First-principles data

When Hf_Al in ordered AlSb0.125As0.875 [F-43m] (ordered-alloy host, Wyckoff position 16e, coordinated by 4 As atoms (mean bond length 2.48 Å)) is calculated with HSE06 (remark: this method missed its lab check on levels), the zero phonon line (hole capture at charge 0) is 1.41 eV, the relaxation energy (hole capture at charge 0) is 0.10 eV, the emission peak if radiative (hole capture at charge 0) is 1.30 eV and the emission width at 300 K (hole capture at charge 0) is 0.17 eV. We ran r²SCAN on an In atom (bonded to 5 O; to 6 O without the defect; 3.01 Å from the defect) at an O vacancy holding one H (charge +1; as H on metal; the missing O was bonded to 2 In and 2 Zn; nearest metals In at 1.9 Å, Zn at 2.0 Å, Zn at 2.2 Å, In at 3.0 Å and Ga at 3.0 Å) in In-Ga-Zn oxide (amorphous, 1:1:4 metal atomic ratio) (remark: not checked against measurements; a learned potential made the glass; without the cell's charged background, about 0.2 eV higher per unit of positive charge; with the core hole its sign may differ) and found that its initial-state In 1s binding-energy shift (relative to its element's mean in the defect-free film) is 0.31 eV and its initial-state In 1s binding-energy shift (relative to the same atom without the defect) is 0.51 eV.